(0 1 0)-oriented Sc$_2$SeS$_2$ surface in C2/m by DFT (r2SCAN) → surface energy γ 0.59 J/m2
Ca4IrO6 in R-3c, (12-32) surface by r2SCAN+rVV10 → surface energy γ 1.45 J/m2
(3 1 1)-oriented In$_{32}$CP$_{31}$ surface in P$\bar{4}$3m by r2SCAN+rVV10 → surface energy γ 1.03 J/m2
(0 1 0)-oriented BaMg$_8$Zn$_{15}$S$_{24}$ surface in P1 by DFT (r2SCAN) → surface energy γ 0.35 J/m2
(1 1 0)-oriented PrPtSi surface in I4$_1$md by DFT (r2SCAN) → surface energy γ 1.27 J/m2
Ba2Cu2HfS5 in C2/m, (31-1) surface by DFT (r2SCAN) → surface energy γ 0.36 J/m2
Y7Pd8PtBi8 in R3m, (0001) surface by DFT (r2SCAN) → surface energy γ 1.16 J/m2
Sc2Cu2In in P4/mbm, (201) surface by DFT (r2SCAN) → surface energy γ 1.34 J/m2
La3Pd4 in R-3, (10-10) surface by DFT (r2SCAN) → surface energy γ 0.94 J/m2
(1 1 0)-oriented Fe$_{14}$AlGe surface in Cmmm by DFT (r2SCAN) → surface energy γ 2.32 J/m2
(0 0 1)-oriented tetragonal tungsten silicide surface by DFT (r2SCAN) → surface energy γ 2.68 J/m2
(0 5 1)-oriented In$_5$SnSb$_3$Te surface in C222$_1$ by r2SCAN+rVV10 → surface energy γ 0.57 J/m2
(1 1 4)-oriented Ba$_7$Sr(O$_2$)$_8$ surface in I$\bar{4}$2m by DFT (r2SCAN) → surface energy γ 0.64 J/m2
(1 $\bar{1}$ 0)-oriented CoIn$_8$(PF$_6$)$_7$F$_6$ surface in P$\bar{1}$ by DFT (r2SCAN) → surface energy γ 0.06 J/m2
(21$\bar{3}$0)-oriented Zr$_6$PtSb$_2$ surface in P$\bar{6}$2m by DFT (r2SCAN) → surface energy γ 1.71 J/m2
(0 0 1)-oriented BaCa$_{23}$Sn$_4$O$_{32}$ surface in Cmmm by DFT (r2SCAN) → surface energy γ 0.66 J/m2
(1 0 3)-oriented Ti$_3$C$_2$N surface in Immm by DFT (r2SCAN) → surface energy γ 1.61 J/m2
(1 1 2)-oriented NbCuSi$_2$ surface in P4/nmm by DFT (r2SCAN) → surface energy γ 2.00 J/m2
(10$\bar{1}$0)-oriented MgZn$_2$P$_2$ surface in P$\bar{3}$m1 by DFT (r2SCAN) → surface energy γ 0.71 J/m2
Sb3TeSe6 in P21/m, (10-2) surface by r2SCAN+rVV10 → surface energy γ 0.20 J/m2
(10$\bar{1}$7)-oriented LiHoS$_2$ surface in R$\bar{3}$m by r2SCAN+rVV10 → surface energy γ 0.66 J/m2
(2$\bar{1}$$\bar{1}$3)-oriented MnVTe$_3$ surface in R$\bar{3}$ by r2SCAN+rVV10 → surface energy γ 0.60 J/m2
Ge5Te4Se in I4/mmm, (110) surface by r2SCAN+rVV10 (remark: perhaps lowered by a distortion) → surface energy γ 0.33 J/m2
(1 1 0)-oriented CaMg$_3$Zn$_{12}$S$_{16}$ surface in I$\bar{4}$3m by DFT (r2SCAN) → surface energy γ 0.52 J/m2